{"formula": "CrV5(PO4)6", "sg": "P1", "xc": "r2SCAN+U", "EFG V_zz (Cr) [×10²¹ V/m²]": 1.09, "(V_xx − V_yy)/V_zz at the Cr site": 0.44, "Cr NQCC (absolute value) [MHz]": 3.96, "highest ν_NQR(Cr) [MHz]": 2.04}
{"formula": "Ca7Ag2Au2", "sg": "Imm2, orthorhombic", "xc": "r2SCAN meta-GGA", "computed E_g^SOC [eV]": 0.00}
{"formula": "Tl3CrSe3", "sg": "P2_1/m, monoclinic", "xc": "r2SCAN+rVV10 shifted to the HSE06 gap", "computed absorption threshold measured from the band-gap energy [eV]": 0.92, "optical absorption edge at 10 μm⁻¹ (direct transitions only) [eV]": 1.79, "linear absorption coefficient (direct transitions, 589 nm) [per μm]": 27, "ideal solar cell efficiency for a 0.5 μm thick absorber with direct absorption only [%]": 3.8}
{"formula": "RbAg2TeCl8", "sg": "P-1, triclinic", "xc": "r2SCAN+rVV10", "net magnetization [μB per atom]": 0.00}
{"formula": "Ti6MoAl5", "sg": "Cmmm, orthorhombic", "xc": "r2SCAN meta-GGA", "number of 3d electrons per titanium atom in filled states": 3.0, "mean energy of the filled titanium 3d states measured from the Fermi level [eV]": -1.80, "number of 4d electrons per molybdenum atom in filled states": 5.4, "mean energy of the filled molybdenum 4d states measured from the Fermi level [eV]": -2.09, "number of 3p electrons per aluminum atom in filled states": 2.4, "mean energy of the filled aluminum 3p states measured from the Fermi level [eV]": -3.08}
{"formula": "EuNi2Ge2", "sg": "I4/mmm, tetragonal", "xc": "r2SCAN meta-GGA", "abs. cross section per particle volume (small sphere in water, 400–700 nm) [μm²/μm³]": 22, "abs. cross section per particle volume (small sphere in water, 700–1350 nm) [μm²/μm³]": 8.9}
{"formula": "Mo4Fe2C", "sg": "Fd-3m", "xc": "r2SCAN meta-GGA", "average Bader volume of Mo [Å³]": 14.5, "average Bader volume of Fe [Å³]": 11.8, "average Bader volume of C [Å³]": 9.7}
{"formula": "CuMg2Nb2O8", "sg": "C2/c, monoclinic", "xc": "r2SCAN+U", "average Cu Bader charge [e]": 1.35, "average Mg Bader charge [e]": 1.75, "average Nb Bader charge [e]": 2.84, "average O Bader charge [e]": -1.32}
{"formula": "CsTiBr4", "sg": "C2/c, monoclinic", "xc": "r2SCAN+U+rVV10", "electron effective mass at 12° from the a axis [m0]": 9.5, "effective electron mass at 12° to the ab-plane normal [m0]": 25}
{"formula": "KPuO(AsO4)", "sg": "C2/c, monoclinic", "xc": "HSE06 hybrid DFT", "computed direct band gap [eV]": 2.75}
{"formula": "FeRhAu", "sg": "Cmcm, orthorhombic", "xc": "r2SCAN meta-GGA", "N(E_F) with SOC [per eV per atom]": 0.47}
{"formula": "BaMgGeS4", "sg": "P2_1/m, monoclinic", "xc": "r2SCAN+rVV10", "number of 5p electrons per barium atom in filled states": 6.0, "occupied Ba 5p band center relative to the valence band maximum [eV]": -12.70, "number of 4s electrons per germanium atom in filled states": 1.2, "occupied Ge 4s band center relative to the valence band maximum [eV]": -10.47, "number of 4p electrons per germanium atom in filled states": 2.3, "number of 3p electrons per sulfur atom in filled states": 5.0}
{"formula": "LaGeSi", "sg": "Imma, orthorhombic", "xc": "r2SCAN meta-GGA", "ħω_p [eV]": 4.65, "rms Fermi velocity ⟨v_F²⟩^(1/2) [×10⁵ m/s]": 6.36, "resistivity–mean free path product (ρλ) [×10⁻¹⁶ Ω m²]": 15.4, "lowest plasma frequency ω_p [eV]": 4.55, "maximum plasma frequency [eV]": 4.76, "best-axis ρλ [×10⁻¹⁶ Ω m²]": 14.7}
{"formula": "Pd2RhSn", "sg": "I-4m2, tetragonal", "xc": "r2SCAN meta-GGA", "number of 4d electrons per palladium atom in filled states": 9.4, "mean energy of the filled palladium 4d states measured from the Fermi level [eV]": -2.84, "number of 4d electrons per rhodium atom in filled states": 8.5, "mean energy of the filled rhodium 4d states measured from the Fermi level [eV]": -2.20, "number of 5s electrons per tin atom in filled states": 1.3, "mean energy of the filled tin 5s states measured from the Fermi level [eV]": -8.25}
{"formula": "iron monoaluminide (FeAl)", "sg": "P4/mmm, tetragonal", "xc": "r2SCAN meta-GGA", "remark": "metallic, and in good metals electrons carry most of the heat", "ratio of bulk modulus to shear modulus": 1.94, "longitudinal sound velocity v_L [km s⁻¹]": 5.85, "transverse acoustic velocity [km s⁻¹]": 3.23, "average sound speed v_avg [km s⁻¹]": 3.60, "θ_Debye [K]": 461, "minimum lattice thermal conductivity [W m⁻¹ K⁻¹]": 1.3}
{"formula": "V2W", "sg": "Fd-3m", "xc": "r2SCAN meta-GGA", "unscreened Drude plasma frequency ħω_p [eV]": 4.46, "lowest plasmon excitation energy [eV]": 13.23, "absorptance averaged over the solar spectrum in the opaque limit [%]": 40, "daylight transmittance of a 10 nm film [%]": 10, "interband ε_2 averaged over 800–2500 nm": 35}